DFT results

formula  symmetry  system  theory  E_vac − E_CBM [eV]
orthorhombic SnSi2Ge3  Imm2  (0 1 0) surface plane, hydrogen-terminated film, 12.1 Å thick  DFT-r2SCAN  3.44